First-principles data

We ran hybrid DFT (HSE06) on the Al–vacancy complex (Al_Zn–V_S) in zinc-blende ZnS (#216) (ground-state configuration in each charge state) (remark: not checked against measurements) and found that its change in defect formation energy at -1.5% volumetric strain under hydrostatic deformation, charge state -1, Fermi level at the VBM is -137 meV, its change in defect formation energy at +1.5% volumetric strain under hydrostatic deformation, charge state -1, Fermi level at the VBM is 113 meV, its E_f(ε) − E_f(0) for charge state q = -1 with EF at the VBM, biaxial strain ε = -2% in the (001) plane, most favorable orientation is -455 meV, its E_f(ε) − E_f(0) for charge state q = -1 with EF at the VBM, biaxial strain ε = +2% in the (001) plane, most favorable orientation is -68 meV, its change in defect formation energy at -1% strain under uniaxial stress along [110] for charge state -1, most favorable orientation, Fermi level at the VBM is -138 meV and its change in defect formation energy at +1% strain under uniaxial stress along [110] for charge state -1, most favorable orientation, Fermi level at the VBM is -47 meV.